Formula, System, Theory, Remark, Switching barrier [meV per formula unit], "Energy of the reversed state relative to the start, with the dopants left in place [meV per formula unit]", Spontaneous polarization (half the charge switched along c) [μC/cm²]
wurtzite GaN co-doped with Zn (4.17% of cation sites) and Ti (4.17% of cation sites), "stress-free, one quasi-random Ga44Zn2Ti2N48 cell, uniform polarization reversal through the layered hexagonal structure", DFT-LDA, not checked against measurements, 430.1, 0.7, 135.7
Cd-doped polar orthorhombic Hf₀.₅Zr₀.₅O₂ (Pca2₁) with Cd on 3.12% of cation sites and charge-compensating vacancies on 1.56% of O sites, "stress-free, one quasi-random Zr16Hf15CdO63 cell, uniform polarization reversal through the tetragonal structure", r2SCAN meta-GGA, not checked against measurements, 49.2, 12.1, 47.9